Simulation summary

1. gamma-magnesium hydride: HSE06 hybrid DFT computed minimum vertical gap between the valence and conduction bands 4.86 eV, mass density 1.47 g/cm³, ΔE vs. competing phases -219 meV atom⁻¹; vs expt.: MgH2 (P42/mnm): density 1.45 g/cm³
2. potassium nickel oxide (KNi2O4) in R-3m: r²SCAN+rVV10 formation energy -1.28 eV per atom